DFT results

Crystal & Case & Functional & Remark & BDE at 0 K [eV] \\
\hline
gas-phase dissociation Mo(CO)(CNMe) → Mo(CO) + CNMe & CNMe: methyl isocyanide & ωB97M-V//ωB97X-D3(BJ) & not checked against measurements; a ground state's spin is unsure & 1.56 \\
cleavage of the ZrCl$_3$–OAc bond in gas-phase ZrCl$_3$(OAc) & - & PBE0-D3(BJ)//ωB97X-D3(BJ) & not checked against measurements & 5.10 \\
the gas-phase dissociation IrCp(CO)(NMe3) → IrCp(NMe3) + CO & - & ωB97M-V//ωB97X-D3(BJ) & not checked against measurements; far from the other functionals & 2.71 \\
the gas-phase dissociation ZnHEt → ZnEt + H & - & ωB97M-V//ωB97X-D3(BJ) & not checked against measurements & 3.34 \\
gas-phase dissociation SnMe3(OAc) → SnMe2(OAc) + CH3 & - & PBE0-D3(BJ)//ωB97X-D3(BJ) & not checked against measurements & 2.88 \\
gas-phase dissociation LaMe3 → LaMe2 + CH3 & - & r2SCAN-D4//ωB97X-D3(BJ) & not checked against measurements & 2.50 \\
gas-phase diatomic FeBr dissociating to Fe + Br & - & r2SCAN-D4//ωB97X-D3(BJ) & not checked against measurements; includes a large, rough spin-orbit shift; a ground state's spin is unsure & 3.31 \\
gas-phase dissociation RhCp(C2Me2)(CO) → Rh(C2Me2)(CO) + Cp & C2Me2: 2-butyne & PBE0-D3(BJ)//ωB97X-D3(BJ) & not checked against measurements & 3.32 \\
gas-phase dissociation TaCl2(NMe2) → TaCl2 + NMe2 & - & r2SCAN-D4//ωB97X-D3(BJ) & not checked against measurements; a ground state's spin is unsure & 3.91 \\
the gas-phase dissociation La(vinyl)Cl2 → La(vinyl)Cl + Cl & - & r2SCAN-D4//ωB97X-D3(BJ) & not checked against measurements & 5.32 \\
the gas-phase dissociation VO(NH2)2 → VO(NH2) + NH2 & - & CCSD(T)//ωB97X-D3(BJ) & not checked against measurements; some of this molecule's thresholds have a large triples correction & 4.36 \\
gas-phase dissociation SiH2(tBu) → SiH2 + tBu & - & ωB97M-V//ωB97X-D3(BJ) & not checked against measurements & 2.22 \\